First-principles data

Task: estimate the SevenNet-l3i5 (machine-learned potential) result for NaLiTaNbO6 (C2).
Answer: Θ$_D$ (elastic) 293.1 K

Q: What does PBE give for Mg4SiGe (P4/mmm)?
A: The Θ$_D$ (elastic) is 482.2 K.